Calculated properties

Task: estimate the r2SCAN result for the (100) surface of GdMnO3 (Pnma) (remark: on (100), O next to Gd, H to Gd and O).
Answer: energy barrier for H₂O dissociation from the molecularly adsorbed state with the chosen functional 0.06 eV and saddle-point energy for dissociating H₂O with the trial's exchange-correlation functional -0.97 eV